Simulation summary

- GaN [P63mc], interstitial Mg at the threading edge (a-type) dislocation, Burgers vector 1/3⟨11-20⟩, line along [0001], glide plane (1-100), core structure: 5/7 ring, one defect per 10.4 Å of line: HSE06 on r2SCAN geometries (remark: not checked against measurements) ground-state charge of the core-segregated defect, Fermi level 51% of the gap above the valence band edge 0.00 e, equilibrium charge state q in the bulk for E$_{F}$ = E$_{VBM}$ + 51% of E$_{g}$ 2 e, core-site defect level (0/-1) above bulk E$_{v}$ 2.46 eV, core-site defect level (-1/-2) above bulk E$_{v}$ 2.59 eV
- interstitial Na in amorphous ZnSnO$_{3}$, Fermi level at mid-gap: DD-PBE0 on r2SCAN geometries (remark: not checked against measurements; a learned potential made the glass) thermodynamically stable charge state 1 e
- interstitial Rh in amorphous Si$_{3}$N$_{4}$, Fermi level at mid-gap: PBEsol on r2SCAN geometries (remark: not checked against measurements; a learned potential made the glass; no lower charge was tried; the guest binds to a flaw of the glass in some cells; this method may prefer other sites) thermodynamically stable charge state -1 e
- an extra Mo atom in amorphous Si2N2O, Fermi level at mid-gap: DD-PBE0 on r2SCAN geometries (remark: not checked against measurements; a learned potential made the glass; no lower charge was tried; the guest binds to a flaw of the glass in some cells) thermodynamically stable charge state 0.00 e
- interstitial Co in amorphous TiO$_{2}$, Fermi level at mid-gap: PBEsol on r2SCAN geometries (remark: not checked against measurements; a learned potential made the glass) thermodynamically stable charge state 2 e
- interstitial Sn in amorphous BN with sp²-hybridized bonding, Fermi level at mid-gap: r²SCAN (remark: not checked against measurements; the glass is a bond-switching model; no lower charge was tried; the guest binds to a flaw of the glass in some cells; an electronic state is unsure) thermodynamically stable charge state 0.00 e
- gallium arsenide [No. 216], gallium vacancy in the core of the 90° Ga-core Shockley partial, Burgers vector 1/6⟨112⟩, line along ⟨110⟩, glide plane (111), core structure: glide set, with the double-period reconstruction, one defect per 16.0 Å of line: HSE06 on r2SCAN geometries (remark: not checked against measurements) lowest-formation-energy charge state in the dislocation core, E$_{F}$ at midgap 1 e, lowest-formation-energy charge state in the bulk crystal, E$_{F}$ at midgap -2 e, ε(+3/+1) − E$_{VBM}$ in the bulk 0.19 eV, ε(+1/-2) − E$_{VBM}$ in the bulk 0.51 eV, ε(-2/-3) − E$_{VBM}$ in the bulk 0.71 eV
- an extra Li atom in amorphous Ta3N5, Fermi level at mid-gap: r²SCAN (remark: not checked against measurements; a learned potential made the glass) thermodynamically stable charge state 1 e
- silicon carbide [No. 186], N dopant on the C sublattice at the Si core of the 30° Shockley partial on the basal plane, 4H polytype, Burgers vector 1/3⟨1-100⟩, line along ⟨11-20⟩, glide plane (0001), core structure: glide set, with its core atoms paired along the line, one defect per 12.3 Å of line: HSE06 on r2SCAN geometries (remark: not checked against measurements) lowest-formation-energy charge state in the dislocation core, E$_{F}$ at midgap 1 e, lowest-formation-energy charge state in the bulk crystal, E$_{F}$ at midgap 1 e
- La_i in a-SiBCN:H (8% H), Fermi level at mid-gap: HSE06 on r2SCAN geometries (remark: not checked against measurements; the glass is a bond-switching model; the guest binds to a flaw of the glass in some cells) thermodynamically stable charge state 1 e
- an extra Na atom in amorphous Si2N2O, Fermi level at mid-gap: DD-PBE0 on r2SCAN geometries (remark: not checked against measurements; a learned potential made the glass; the guest binds to a flaw of the glass in some cells) thermodynamically stable charge state 1 e
- interstitial Ru in amorphous HfSiO$_{4}$, Fermi level at mid-gap: DD-PBE0 on r2SCAN geometries (remark: not checked against measurements; a learned potential made the glass) thermodynamically stable charge state 2 e
- silicon [No. 227], N substituting for Si at the 30° Shockley partial, Burgers vector 1/6⟨112⟩, line along ⟨110⟩, glide plane (111), core structure: glide set, with its core atoms paired along the line, one defect per 15.4 Å of line: HSE06 on r2SCAN geometries (remark: not checked against measurements) lowest-formation-energy charge state in the dislocation core, E$_{F}$ at midgap 0.00 e, lowest-formation-energy charge state in the bulk crystal, E$_{F}$ at midgap 0.00 e, core-site defect level (+1/0) above bulk E$_{v}$ 0.33 eV, ε(+1/0) − E$_{VBM}$ in the bulk 0.45 eV, ε(0/-1) − E$_{VBM}$ in the bulk 0.94 eV
- single Ru impurity in porous organosilicate glass (SiCOH) with methyl groups numbering two-thirds of the Si atoms, Fermi level at mid-gap: r2SCAN+rVV10 on r2SCAN geometries (remark: not checked against measurements; the glass is a bond-switching model) thermodynamically stable charge state 0.00 e
- germanium [No. 227], N interstitial at the 30° Shockley partial dislocation, Burgers vector 1/6⟨112⟩, line along ⟨110⟩, glide plane (111), core structure: glide set, with its core atoms paired along the line, one defect per 16.1 Å of line: HSE06 on r2SCAN geometries (remark: not checked against measurements; an electronic state is unsure) lowest-formation-energy charge state in the dislocation core, E$_{F}$ at midgap -1 e, lowest-formation-energy charge state in the bulk crystal, E$_{F}$ at midgap -1 e, core-site defect level (+1/-1) above bulk E$_{v}$ 0.16 eV, ε(+1/-1) − E$_{VBM}$ in the bulk 0.34 eV
- interstitial Na in amorphous TiSi$_{2}$O$_{6}$, Fermi level at mid-gap: PBEsol on r2SCAN geometries (remark: not checked against measurements; a learned potential made the glass) thermodynamically stable charge state 1 e